DFT results

hexagonal U₅Si₃C [P6₃/mcm, No. 193] by r2SCAN meta-GGA → formation energy from the elements -0.33 eV per atom
orthorhombic MnTi₂Si₂ [Immm, No. 71] by r2SCAN meta-GGA → formation energy from the elements -0.67 eV per atom
triclinic barium borate [P1̄, No. 2] by r2SCAN meta-GGA → formation energy from the elements -2.90 eV per atom
NbFe4Si2 [P42/mnm] by r2SCAN meta-GGA → formation energy from the elements -0.25 eV per atom
rhombohedral Mo₃VO₆ [R3, No. 146] by r2SCAN meta-GGA → formation energy from the elements -2.01 eV per atom
K4TiMn2As4 [I-42m] by r2SCAN+rVV10 → formation energy from the elements -0.70 eV per atom
monoclinic LiB₂N₂ [C2/m, No. 12] by r2SCAN meta-GGA → formation energy from the elements -1.05 eV per atom
rhombohedral ScLi₃O₃ [R3̄c, No. 167] by r2SCAN meta-GGA → formation energy from the elements -2.56 eV per atom